DFT results

Calculations on CsC2O2 in C2/m with DFT-r2SCAN yield a m*_DOS (electrons) of 9.8 m0, a Nc at room temperature of 7.8e+20 per cm³, an energy separation to the next conduction band of 0.01 eV, an effective hole mass of 6.2 m0, a m*_DOS,h of 10 m0 and an effective density of states in the valence band at room temperature of 8.4e+20 per cm³.

Calculations on RbFePdF6 in P312 with r2SCAN+U yield a saturation magnetization of 0.22 T.

Calculations on HfTiAg2 in P4mm with DFT-r2SCAN yield an unsigned quadrupole coupling constant (QCC) of Ti of 14.8 MHz and a highest ν_NQR(Ti) of 3.17 MHz.

With r2SCAN+rVV10, we obtain for Tl2ScSbTe4 in P2/m an average partial charge on thallium by Bader partitioning of 0.46 e, an average partial charge on scandium by Bader partitioning of 1.69 e, an average partial charge on antimony by Bader partitioning of 0.69 e and an average partial charge on tellurium by Bader partitioning of -0.82 e.

With DFT-r2SCAN, we obtain for CoZnSb in F-43m an atomic volume of 17 Å³/atom.

With DFT-r2SCAN, we obtain for Sr2Zn3In4Ga in P-4m2 a plasma frequency of 5.05 eV, a √⟨v_F²⟩ of 8.56 ×10⁵ m/s, a ρ0 × λ of 17.4 ×10⁻¹⁶ Ω m², a minimum plasma frequency of 3.88 eV, a maximum plasma frequency of 5.54 eV and a ρ × λ (best axis) of 14.7 ×10⁻¹⁶ Ω m².

Calculations on Tl3NpSb2Te6 in C2/m with r2SCAN+rVV10 yield a principal EFG component Vzz at the Sb site of -3.43 ×10²¹ V/m², an EFG asymmetry parameter η at the Sb site of 0.22, an unsigned quadrupole coupling constant (QCC) of Sb of 45.1 MHz and a highest ν_NQR(Sb) of 13.4 MHz.

Calculations on Mg5Zn4 in C2/m with DFT-r2SCAN yield a reflectivity (450 nm) of 83 %, a reflectivity (550 nm) of 80 %, a reflectivity (633 nm) of 77 % and a reflectivity (650 nm) of 77 %.

Calculations on ScGa2Al6 in C2/m with DFT-r2SCAN yield an average partial charge on scandium by Bader partitioning of 1.34 e, an average partial charge on gallium by Bader partitioning of -0.93 e and an average partial charge on aluminum by Bader partitioning of 0.09 e.

With DFT-r2SCAN, we obtain for BaLa2In6 in P6/mmm (remark: metallic, and in good metals electrons carry most of the heat) a B/G of 1.57, a longitudinal sound velocity of 3.52 km/s, a transverse speed of sound of 2.06 km/s, a vm of 2.29 km/s, a Debye temperature TD of 220 K and a κL,min of 0.44 W/m-K.

With r2SCAN+U, we obtain for CeSc3(BO3)4 in R32 a principal EFG component Vzz at the Sc site of -1.73 ×10²¹ V/m², an EFG asymmetry parameter η at the Sc site of 0.09, an unsigned quadrupole coupling constant (QCC) of Sc of 9.21 MHz and a highest ν_NQR(Sc) of 1.97 MHz.

Calculations on Pd3AgZn12 in P4/mmm with DFT-r2SCAN yield an optical dielectric constant (real part, 633 nm) of -13 and an absorptive part ε2 of the complex permittivity for 633 nm light of 14.

With r2SCAN+rVV10, we obtain for C6H6ClN5 in P21 a splitting of the top two valence bands of 0.00 eV.

Calculations on Li2HfO3 (lithium hafnate) in C2/c with DFT-r2SCAN yield a me* of 0.73 m0.

With DFT-r2SCAN, we obtain for CePtCd in P-62m a computed electronic band gap Eg with SOC included of 0.00 eV.

With DFT-r2SCAN, we obtain for Sc2Mo2C3 in C2/m a C11 of 290 GPa, a C12 of 82.9 GPa, a C13 of 140 GPa, a C22 of 335 GPa, a C23 of 73.6 GPa and a C33 of 399 GPa.

Calculations on Sb2Te in Cmcm with r2SCAN+rVV10 yield a bulk modulus K of 56 GPa.

With DFT-r2SCAN, we obtain for Hf5ZrIn6 in Immm an electronic density of states at the Fermi level N(EF) of 0.58 per eV per atom.

Calculations on Li4MgBr6 in Cc with r2SCAN+rVV10 yield an atomic volume of 26 Å³/atom.

Calculations on SrTa2O6 (strontium metatantalate) in C2/m with DFT-HSE06 yield a computed electronic band gap of 5.8 eV. Experiment gives SrTa2O6 (orthorhombic, Pnma) a band gap of 4.4 eV.

With r2SCAN+rVV10, we obtain for Rb2SnI2Br4 in I4/m an E_form of -1.3 eV/atom.

Calculations on CaAu3Ge in P4/nmm with DFT-r2SCAN yield an ε″ (interband, 3 eV) of 7.1 and an ε″ (interband, 5 eV) of 5.5.

With DFT-r2SCAN, we obtain for SrPd3Bi2 in C2/m a plasma frequency of 3.76 eV, a √⟨v_F²⟩ of 5.24 ×10⁵ m/s, a ρ0 × λ of 19.4 ×10⁻¹⁶ Ω m², a minimum plasma frequency of 2.84 eV, a maximum plasma frequency of 4.51 eV and a ρ × λ (best axis) of 13.5 ×10⁻¹⁶ Ω m².

Calculations on K2Ag2HfS4 in C222 with r2SCAN+rVV10 yield a Hf–S nearest-neighbor distance of 2.40 Å, an Ag–S nearest-neighbor distance of 2.56 Å and a K–S nearest-neighbor distance of 3.38 Å.